According to r2SCAN, Zr2Co5AlB2 [P4/mbm] has a volume of 11.5 Å³/atom. At the r2SCAN+U level, InWO4 [P2/c] shows a computed minimum direct band gap of 1.22 eV. At the r2SCAN+rVV10 level, K4HgCdTe2 [R-3m] shows a ρ_calc of 4.32 g/cm3, an energy relative to the most stable decomposition products of 100 meV per atom and an E_coh per atom of 2.16 eV atom⁻¹. According to r2SCAN+rVV10, Ag2MgI4 [I-4] has a net spin moment of 0.00 μB/atom. According to r2SCAN, NaCuZnSiS4 [I-4] has a formation energy from the elements of -0.83 eV atom⁻¹. At the r2SCAN level, Ni4Ga2Ge5 [R-3m] shows a volume of 14.6 Å³/atom. At the r2SCAN level, Mn2Pd5In [Pbam] shows a bulk modulus of 149 GPa. At the r2SCAN level, Sr2InMoO5N(010) [Cmc2_1] (remark: perhaps lowered by a distortion) shows a surface energy σ of 0.54 J m-2. According to r2SCAN, Lu4Ni3Si2PI [P-6m2] has a G-modulus of 37 GPa and a Young's modulus (Y) of 98 GPa. At the HSE06 level, Zr2SnO5 [Iba2] shows a formation energy from the elements of -2.98 eV atom⁻¹. According to r2SCAN, HfTaN3 [Ibca] has a net spin moment of 0.00 μB/atom. At the the study of adsorption in HSE06+D4 (starting from r2SCAN+rVV10's structures) level, the (114) surface of HgCd2ZnTe4 [P-4m2] shows an E_ads(O) from HSE06+D4 of 1.93 eV, an E_ads(S) from HSE06+D4 of 0.47 eV and a ΔE_O* − ΔE_S* at the HSE06-D4 level of 1.46 eV.